Simulation summary

Q: What does r²SCAN on r²SCAN+rVV10 geometries give for a surface Hf atom (bonded to 6 O, and to F of the adsorbate; 1.3 Å below the adsorbate-free surface's top heavy atom) beside reacted SiMe3F (split into C3H9Si (on O) and F (on Hf)) on pristine monoclinic HfO₂(-111) (coverage = 0.76/nm2) (remark: other products may be lower)?
A: The Hf Bader charge (ground state) is 2.67 e and the net Bader charge of the core-ionized hafnium atom, core-hole charge included is 2.82 e.

Q: What does PBEsol ΔSCF on HSE06 geometries give for an N atom (bonded to 2 Si at 1.73 to 1.76 Å and 1 Ga at 1.98 Å; 0.0 Å from the defect's centre; 1.3 Å into the amorphous Si3N4 from the interface at the Ga face (0001) of GaN) at an N dangling bond (backed by two Si and one Ga) (charge +1; 1.3 Å into the amorphous Si3N4 from the interface at the Ga face (0001) of GaN) in a stack of GaN with Si₃N₄ films on its polar faces (remark: atoms' shifts narrowly missed their lab check; one small model of the interface; includes a wider rearrangement of the stack; includes this model's interface dipole)?
A: The N 1s binding energy shift referenced to the average in the interior of defect-free GaN is 0.32 eV, the initial-state N 1s CLS vs. the mean line of the defect-free GaN interior is -0.08 eV and the contribution of final-state effects to the nitrogen 1s XPS peak shift from the mean position inside the GaN without the defect is 0.40 eV.

Task: estimate the r²SCAN result for amorphous SiOₓ (x = 1.75) containing one interstitial Mo atom (q = 0, average of the lowest-energy sites of the cells) (remark: not checked against measurements; the glass is a bond-switching model).
Answer: insertion energy relative to bulk Mo 4.47 eV and incorporation energy relative to an isolated Mo atom -1.14 eV

Task: estimate the HSE06 result for iridium at the scandium position in ordered Sc₀.₁₂₅Al₀.₈₇₅N (Cm) (alloy with an ordered atomic arrangement).
Answer: spectral width of the emission at room temperature (e⁻ capture, initial q = +1) 0.63 eV

Task: estimate the HSE06 result for oxygen interstitial close to the amorphous Al₂O₃/amorphous InGa₃Zn₂O₈ interface (6.9 Å inside a-InGa₃Zn₂O₈ from interface 2, coordinated by 2 O (q = +2) or by 1 Ga and 2 In (q = -2)) (remark: one site in one model; a metastable level; includes a wider rearrangement of the stack; the defect moves or rebonds away from this site; not converged with the cell's size; its depth differs with its charge; this method missed its lab check; includes rebonding).
Answer: vertical trap level E_T − E_V(a-InGa₃Zn₂O₈) for charge -1 → -2 2.89 eV, Franck-Condon relaxation energy in charge state -2 after the vertical transition from -1 1.55 eV, vertical trap level E_T − E_V(a-InGa₃Zn₂O₈) for charge -2 → -1 0.29 eV, Franck-Condon relaxation energy in charge state -1 after the vertical transition from -2 1.05 eV and mass-weighted distortion ΔQ (-1/-2) 7.4 amu^½ Å

Q: What does rev-vdW-DF2 give for the CH₃CH₂CH₂CH/Ir(100) adsorption system (remark: this method missed its lab check)?
A: The formation energy referenced to gas-phase CH₄ and H₂ is 1.87 eV.

Task: estimate the optB88-vdW//rev-vdW-DF2 result for cyclo[CH₂CH₂CH₂CHCH]* → cyclo[CH₂CH₂CHCHCH]* + H* on the Si-terminated ZrSi₂(021) surface (axes c < a < b) (remark: not checked against measurements).
Answer: ΔE_rxn (species adsorbed separately) 0.02 eV

Task: estimate the harmonic transition-state theory on optB88-vdW//rev-vdW-DF2 result for the H-transfer step from adsorbed CH₂C(O)CHC(O)O to the Rh(100) surface, CH₂C(O)CHC(O)O* → CHC(O)CHC(O)O* + H* (remark: the same calculation in rev-vdW-DF2 missed its lab check on barriers).
Answer: log10 of the forward rate constant in s⁻¹ at 200 °C 5.2, log10 of the forward rate constant in s⁻¹ at 300 °C 6.6, log10 of the forward rate constant in s⁻¹ at 400 °C 7.6 and lg(k_rev/s⁻¹) at 300 °C, site-normalised, unit coverages 8.1

Q: What does PBEsol on r²SCAN geometries give for interstitial Si in W (Pm-3n) (remark: not checked against measurements)?
A: The heat of solution of Si from bulk silicon is 5.02 eV.

Q: What does r²SCAN give for Pt on Zn's site in wurtzite ZnO (P63mc) (in its lowest form at each charge) (remark: not checked against measurements)?
A: The minimum eigenvalue of the elastic dipole tensor P(q = +1), electron chemical potential at the VBM (positive for a defect that expands the host) is 3.5 eV, the intermediate principal value of the force dipole tensor (elastic dipole, positive for dilation of the crystal) in the +1 charge state, E_F at the valence band top is 6.8 eV and the highest elastic dipole principal value for the defect with charge +1, Fermi level at the top of the valence band (expansion positive) is 15.8 eV.

Task: estimate the HSE06 result for a pair made of beryllium at the silicon position and boron at the silicon position in 4H-silicon carbide (4H polytype, charge 0, spin 1/2, on the hexagonal site of Si and the hexagonal site of Si, about C1 symmetry, nucleus: B with 4 C at 1.60 to 1.91 Å, part of the defect, 3.54 Å from the atom with the most spin) (remark: the cell is far too small for this state; in a test radical the isotropic part was over 25% off the all-electron value).
Answer: a_iso(¹¹B) -3.10 MHz and ¹¹B anisotropic hyperfine constant b (A∥ = a + 2b) 0.49 MHz

Q: What does HSE06 give for a pair made of the nitrogen self-interstitial and manganese at the gallium position in wurtzite gallium(III) nitride (P6₃mc) (charge 0, spin 5/2, about C1 symmetry, nucleus: Ga with 4 N at 1.85 to 1.92 Å, 3.62 Å from the atom with the most spin) (remark: a state with opposed spins is lower; not HSE06's ground state; the isotropic part lacks core polarization)?
A: The ⁶⁹Ga isotropic hyperfine coupling is -22.1 MHz and the anisotropic part (A∥ − a_iso)/2 of the ⁶⁹Ga hyperfine interaction is -1.58 MHz.

Task: estimate the r²SCAN+rVV10 result for a bilayer of H-WSTe (S-W-Te from the bottom) with its upper layer shifted 1/6 of the cell's long diagonal from AbA AcA stacking (sites lettered from the bottom, anions in capitals, AbA BaB is at 1/3) (remark: not checked against measurements; rough, as the gap is nearly or fully closed).
Answer: relative stacking energy (AbA BaB set to zero) 49.60 meV per unit cell, d_int (distance between the layers' facing atomic planes) 3.666 angstrom and electrostatic potential difference (vacuum above minus vacuum below) 2734.0 mV

Task: estimate the r²SCAN on r²SCAN+rVV10 geometries result for an F atom (in C5H5F3O2; bonded to C; one of 3 alike) of reacted trifluoroacetylacetone (enol) (turned into C6H8F3O2 (with CH3 from the slab, on Si)) on α-cristobalite SiO2(101) with 2.4 OSiMe3 and 2.4 OH per nm² (coverage 0.61 per nm²) (remark: one of several forms of this termination; other products may be lower).
Answer: F Bader charge (ground state) -0.67 e, net Bader charge of the core-ionized fluorine atom, core-hole charge included 0.06 e, Bader electron gain ΔN of the adsorbate in response to core ionization (overestimates the transferred charge) 0.18 and highest minus lowest initial-state F 1s core-level shift (CLS) among like atoms 0.09 eV

Task: estimate the r²SCAN+rVV10//rev-vdW-DF2 result for solid Ni(C9H21Si2)2 (C9H21Si2 has SMILES C[Si](C)(C)C=C[CH-][Si](C)(C)C) (molecular crystal, space group P-1) (remark: the same calculation in rev-vdW-DF2 missed its lab check on differences between like compounds; melting and decomposition are ignored).
Answer: log10 of the 25 °C saturation vapor pressure in Pa -3.7, log10 of the 100 °C saturation vapor pressure in Pa 0.5, log10 of the 150 °C saturation vapor pressure in Pa 2.5, log10 of the 200 °C saturation vapor pressure in Pa 4.0 and T_sub(P_vap = 1 Torr) 413 K

Q: What does r²SCAN with half a core hole give for an O atom (neighbours Ga at 1.88 Å (which has 4 O), Zn at 1.96 Å (4 O), Zn at 2.09 Å (4 O), Zn at 2.18 Å (4 O); 2.66 Å from the defect) at an O vacancy (charge +2; the missing O was bonded to 1 Ga and 2 Zn; nearest metals Zn at 2.3 Å, Zn at 2.6 Å, Zn at 2.7 Å, Zn at 2.7 Å and Ga at 3.1 Å) in amorphous ternary oxide containing gallium and zinc in a mole ratio of 1 to 5 (1 eV smearing, energy calibration from the experimental ZnO peak position) (remark: such values missed their lab check; a learned potential made the glass; includes a lasting rearrangement of the glass)?
A: The location of the 5th of 5 maxima in the O K-edge absorption cross-section is 542.5 eV.

Q: What does HSE06 on r²SCAN geometries give for an O atom (bonded to 3 In; 3.43 Å from the defect) at interstitial H (charge +1; as a hydroxyl; nearest metals In at 2.7 Å, In at 2.7 Å, In at 2.8 Å, In at 2.9 Å and In at 3.0 Å) in amorphous ternary oxide containing indium and gallium in a mole ratio of 3 to 1 (remark: such values missed their lab check; a learned potential made the glass; includes a lasting rearrangement of the glass)?
A: The ¹⁷O quadrupolar coupling constant C_Q is 6.16 MHz.

Q: What does RPBE//rev-vdW-DF2 give for the reaction SiH3CH3* → SiH2CH3* + H* on Si-terminated C54-TiSi2(111) precovered with 8.8 Br per nm² (1.36 nm² cell) (remark: the layer has a lower arrangement that the search missed; the surface itself rearranges; the search may have missed a lower arrangement of the layer; may include a further rebuilding of the surface; the layer is metastable)?
A: The TS energy vs. gas-phase reactant is 1.82 eV.

Task: estimate the r²SCAN with HSE06 band edges result for Y on Al's site in GaAl3P4 (P-43m) (an ordered alloy, in the growth that favours it most, with chemical potentials relative to the elements of -3.71 eV for Y and -1.45 eV for Al) (remark: not checked against measurements).
Answer: energy of formation for net charge 0 with the electron chemical potential at the VBM 2.35 eV and formation energy (E_F = E_g/2) 2.35 eV

Task: estimate the HISS result for an N vacancy with added Cl near the interface of pseudomorphic Al0.25Ga0.75N on GaN(0001) (1.6 Å into the GaN from interface 1, the Ga face, (0001), of GaN against Al0.25Ga0.75N) (remark: one site in one model; shallow levels aren't counted).
Answer: charge state stable throughout the band gap of GaN 2 e

Task: estimate the HSE06 result for interstitial F next to interstitial O in zinc-blende SiGe (F-43m) (an ordered alloy, charge 0, spin 1/2, about Cs symmetry, nucleus: F with 1 Si at 1.69 Å, part of the defect, 4.48 Å from the atom with the most spin) (remark: this charge is never the stable one; sensitive to the k-mesh).
Answer: atomic spin population (Voronoi partitioning) 0.010 electrons and p contribution to the site's PAW-sphere spin magnetisation 0.007 electrons

Task: estimate the ωB97X-D3(BJ) result for the reactant complex of the gas-phase ligand exchange Ir(EtCp)(CO)2 + AlCl3 → IrCl(CO)2 + Al(EtCp)Cl2 (singlet).
Answer: length of the Ir–C bond that is cleaved in the reaction 2.22 angstrom, Mayer bond order for the iridium–carbon bond that undergoes cleavage in the reaction 1.90, length of the Al–Cl bond that is cleaved in the reaction 2.13 angstrom, Mayer bond order for the aluminum–chlorine bond that undergoes cleavage in the reaction 1.08, Ir-Cl bond distance (bond that forms during the reaction) 3.71 angstrom and bond order (Mayer) of the Ir–Cl bond formed on going from reactants to products 0.00

Task: estimate the HSE06+rVV10 on r²SCAN+rVV10 geometries result for one Re atom on a free-standing trigonal-prismatic (1H) MoTe₂ monolayer missing one Te atom from its upper face (remark: the same calculation in r2SCAN+rVV10 missed its lab check).
Answer: depth of the deepest binding site below the free-atom energy (positive if bound) 5.85 eV and most favourable site energy, adatom on the perfect sheet taken as zero -4.59 eV

Q: What does r²SCAN on HSE06 geometries give for a pair made of hydrogen in an interstitial position and hydrogen in an interstitial position in zirconium orthosilicate (I4₁/amd) (charge -1, spin 1/2, about C1 symmetry, nucleus: H with 1 H at 0.74 Å and 1 Zr at 2.29 Å, part of the defect, 2.74 Å from the atom with the most spin) (remark: this charge is never the stable one)?
A: The ¹H isotropic hyperfine coupling constant is 11.9 MHz, the T(¹H) (A∥ = A_iso + 2T) is -3.97 MHz and the atomic spin population (Voronoi partitioning) is 0.032 electrons.

Q: What does ωB97M-V/SMD//B3LYP-D4 give for the aqueous cleavage of the Si-N bond of Si(NH2)F2-N(SiH3)2 (a cluster model of silicon nitride) by HF with HCl (3 further explicit waters, etchant at 1 mol/L, its parts already together, associative path) (remark: this method missed its lab check; a structure keeps a stray imaginary mode; probably overstates the barrier, as another protonated group would leave first; ωB97M-V's Si-N barriers are far below those from measured etch rates)?
A: The maximum Gibbs energy rise from the reactants or any minimum to a later transition state at 25 °C is 34.5 kJ/mol and the log10 of the Eyring rate constant per bond (s⁻¹) at 25 °C and 1 M preassociated etchant is 6.7.

Q: What does r²SCAN+rVV10 give for a C atom (in a molecule with no bond to the surface; bonded to 3 H and N; one of 4 alike) of intact adsorbed W(NtBu)2(NMe2)2 on β-Si₃N₄ (0001) with surface densities of 6.0 nm⁻² for NH₂ and 6.0 nm⁻² for NH (coverage = 0.67/nm2)?
A: The d_min(C–H) is 1.09 angstrom, the longest C–H bond length is 1.10 angstrom, the bond length d(C-N) is 1.45 angstrom and the height relative to the topmost heavy atom of the surface before adsorption is 2.8 angstrom.

Q: What does r²SCAN+rVV10 give for the etch step (*Ge)GeBr3 + Br(g) → *Ge• + GeBr4(g) (Br• breaking the last Ge-Ge back bond; once the site has reacted with 2 HBr) on Ge(100)-(2×1) passivated with one H per dimer atom (two per dimer) (A = 1.28 nm² per surface cell) (remark: its electronic state is in doubt)?
A: The ZPE(TS) − ZPE(IS), with IS the start of the reaction path is -0.01 eV.

Task: estimate the LAK ΔSCF on r²SCAN geometries result for a Zn atom (neighbours O at 2.11, 2.11, 2.16 and 2.37 Å; H at 1.59 Å; nearest metal Zn at 2.75 Å; 1.59 Å from the defect) at interstitial H (charge -1; as H on metal; nearest metals Zn at 1.6 Å, Zn at 2.2 Å, Zn at 2.7 Å, In at 2.8 Å and Zn at 3.0 Å) in amorphous ternary oxide containing indium and zinc in a mole ratio of 2 to 1 (remark: not checked against measurements; a learned potential made the glass; usually not the lowest form at this charge; includes a lasting rearrangement of the glass; without the cell's charged background, about 0.2 eV higher per unit of positive charge).
Answer: XPS chemical shift ΔE_b of the Zn 2p level relative to its mean in the defect-free film 0.50 eV

Q: What does HSE06 give for Ga on Al's site next to Zn on Al's site in α-Al2O3 (R-3c) (charge 0, spin 1/2, about C1 symmetry, nucleus: Al with 6 O at 1.85 to 1.96 Å, 1.92 Å from the atom with the most spin) (remark: HSE06, which gave the structure, may spread the hole too far; the isotropic part lacks core polarization)?
A: The aluminum-27 A-tensor principal value closest to zero is -12.8 MHz, the intermediate-magnitude principal value of the ²⁷Al hyperfine tensor is -15.2 MHz and the largest-magnitude principal value of the ²⁷Al hyperfine tensor is -15.4 MHz.

Q: What does PBE0-D3(BJ)/SMD//B3LYP-D4 give for Ga–P bond oxidation in Ga(OH)₂(H₂O)-PH₂ (GaP cluster model) by aqueous H₂O₂ (stepwise oxidation, etchant concentration 1 mol/L, no extra explicit H2O) (remark: this method missed its lab check; includes the metal's uptake of water; the metal may hold too few waters)?
A: The Gibbs free energy of the reactant complex relative to the separated reactants at 25 °C is 2.6 kJ/mol, the Gibbs energy of the first transition state relative to the separated reactants (Ga-O forms, Ga-O breaks and H transfer, 25 °C) is 59.6 kJ/mol, the G(first intermediate) − G(separated reactants) at 25 °C (intermediate with the bond intact and a new non-water group on the metal) is 6.6 kJ/mol, the Gibbs free energy of TS2 (3 H transfers) relative to the separated reactants at 25 °C is 75.1 kJ/mol, the relative Gibbs energy ΔG of INT2 (bond uncleaved, incoming non-water group bound to the metal, 25 °C, separated reactants as zero) is 23.5 kJ/mol and the ΔG_TS3 (relative to separated reactants, P-O formation, Ga-P cleavage, O-O cleavage, H transfer, T = 25 °C) is 82.6 kJ/mol.

Q: What does binary-encounter-Bethe (BEB) theory on Hartree-Fock orbitals with an ωB97M-V threshold give for gaseous Co(acac)(CO) (name: (acetylacetonato)(carbonyl)cobalt) (remark: not checked against measurements)?
A: The maximum total electron-impact ionization cross section is 18.9 Å² and the electron energy E_max at peak ionization cross section is 94 eV.

Q: What does PBE0-D4//rev-vdW-DF2 give for gaseous In2(C6H12NO)2(Me)4 in the saturated vapor over solid In2(C6H12NO)2(Me)4 (C6H12NO has SMILES CC([O-])=NC(C)(C)C) (molecular crystal, space group P-1, hypothetical packing copied from the Al analogue) (remark: the same calculation in rev-vdW-DF2 missed its lab check on differences between like compounds; melting and decomposition are ignored; this method overstates metal-organics' vapor pressures, on average over tenfold)?
A: The mole fraction x at the 1 Torr vapor-pressure temperature is 0.63.